First-principles data

## TiCrC2 (R-3m), (11-20) surface, 8.8 Å film
GGA-PBEsol results
remark: doubtful
surface energy σ: 3.07 J/m^2